We ran HSE06 ΔSCF on r2SCAN+rVV10 geometries on an O atom (in a molecule with no bond to the surface; bonded to C and Si; one of 3 alike) of intact adsorbed Si(nPr)(OMe)3 on β-Si3N4(0001) (6.0 NH2/nm², 6.0 NH/nm²) (surface concentration Γ = 0.67 nm⁻²) (remark: not checked against measurements) and found that its core-level O 1s binding-energy shift (relative to O bonded to C and Si in gaseous Si(nPr)(OMe)3) is -0.39 eV.
When an O atom (in C5H7O2; bonded to C, and to 2 Y of the surface) of reacted acetylacetone (enol) (split into C5H7O2 (on Y) and H (on O)) on hydroxylated (111)-oriented slab of bixbyite Y2O3 with 3.1 bridged OH groups per nm² (surface concentration Γ = 0.52 nm⁻²) is calculated with HSE06 ΔSCF on r2SCAN+rVV10 geometries (remark: not checked against measurements; other products may be lower), the O 1s core-electron binding energy (CEBE) shift referenced to O attached to C in an isolated Hacac molecule is -1.51 eV.